Computed values

## Mn$_{2}$MoIn (Fm-3m, no. 225)
r²SCAN results
largest atomic moment: 3.66 μB
magnetisation: 1.01 T
size of the spin polarisation at Fermi level: 40 %